Computed values

Ba4NiO6 (R-3c) by hybrid DFT (HSE06) => theoretical min. direct gap 2.51 eV, theoretical band gap in the presence of spin-orbit coupling 2.50 eV
Ag3P11 (Cm) by GW (G0W0@r2SCAN) => theoretical min. direct gap 1.88 eV, quasiparticle renormalization factor Z at the VBM 0.77, Z_CBM 0.78, theoretical band gap in the presence of spin-orbit coupling 1.47 eV, theoretical direct gap Eg,dir with spin-orbit coupling included 1.88 eV
Li5PS4F2 (Amm2) by DFT (r2SCAN) => theoretical min. direct gap 2.83 eV
ZnV2O4 (P1) by hybrid DFT (HSE06) => theoretical min. direct gap 2.58 eV
Rb4Au2AsP (Amm2) by hybrid DFT (HSE06) => theoretical min. direct gap 1.50 eV, theoretical band gap in the presence of spin-orbit coupling 1.43 eV, theoretical direct gap Eg,dir with spin-orbit coupling included 1.43 eV
C22H24CuN6O10 (P-1) by r2SCAN+rVV10 => theoretical min. direct gap 2.03 eV
KMgAlBr6 (P-31c) by hybrid DFT (HSE06) => theoretical min. direct gap 5.11 eV, theoretical band gap in the presence of spin-orbit coupling 4.97 eV
C7H7N3O2 (Pc) by hybrid DFT (HSE06) => theoretical min. direct gap 2.14 eV, theoretical band gap in the presence of spin-orbit coupling 2.14 eV